Computed values

SevenNet-l3i5 (machine-learned potential) run on LiSi2As3 (Imm2) (remark: without LO-TO splitting) finished: highest optical phonon frequency at Γ = 392 cm⁻¹
GFN1-xTB (tight binding) run on Al2Ga2P3Sb (No. 160), under +2.25% shear between [0001] and [1-100] (remark: without LO-TO splitting) finished: highest optical phonon frequency at Γ = 453 cm⁻¹
SevenNet-l3i5 (machine-learned potential) run on TiPtGe (P-6m2) (remark: without LO-TO splitting) finished: highest optical phonon frequency at Γ = 235 cm⁻¹
SevenNet-0 (machine-learned potential) run on PbThNa2SeS3 (No. 6) (remark: without LO-TO splitting) finished: highest optical phonon frequency at Γ = 263 cm⁻¹
hybrid DFT (HSE06) run on Ga3AgAs2Se2 (No. 115) (remark: without LO-TO splitting) finished: highest optical phonon frequency at Γ = 281 cm⁻¹
r2SCAN+D3(BJ)-ATM run on ZnSrOTe (No. 186) (remark: without LO-TO splitting) finished: highest optical phonon frequency at Γ = 590 cm⁻¹
DFT (PBEsol) run on Pt4CuAl3 (P4/mmm) (remark: without LO-TO splitting) finished: highest optical phonon frequency at Γ = 346 cm⁻¹
DFT (r2SCAN) run on tin germanide SnGe5 (No. 186) (remark: without LO-TO splitting) finished: highest optical phonon frequency at Γ = 280 cm⁻¹
hybrid DFT (HSE06) run on Au4SiP (No. 166) (remark: without LO-TO splitting) finished: highest optical phonon frequency at Γ = 280 cm⁻¹
DFT (PBEsol) run on rubidium thallium niobium selenide RbTl2NbSe4 (No. 121), under 1 GPa (remark: without LO-TO splitting) finished: highest optical phonon frequency at Γ = 315 cm⁻¹
PET-OMAD-S (machine-learned potential) run on Li6KPO6 (No. 166) (remark: without LO-TO splitting) finished: highest optical phonon frequency at Γ = 695 cm⁻¹
DFT (r2SCAN) run on Y2CN2O2 (No. 164) (remark: without LO-TO splitting) finished: highest optical phonon frequency at Γ = 2136 cm⁻¹
PET-MAD-S 1.6 (machine-learned potential) run on SnCsCl2Br (No. 8) (remark: without LO-TO splitting) finished: highest optical phonon frequency at Γ = 87 cm⁻¹
DFT (PBEsol) run on yttrium rhodium carbide YRhC2 (No. 38) (remark: without LO-TO splitting) finished: highest optical phonon frequency at Γ = 1404 cm⁻¹
DFT (r2SCAN) run on scandium copper gallium oxide ScCu2GaO4 (No. 164), +1.5% (0001) biaxial strain (remark: without LO-TO splitting) finished: highest optical phonon frequency at Γ = 751 cm⁻¹
DFT (r2SCAN) run on manganese aluminum gallium germanide Mn4Al3GaGe4 (No. 107) (remark: without LO-TO splitting) finished: highest optical phonon frequency at Γ = 350 cm⁻¹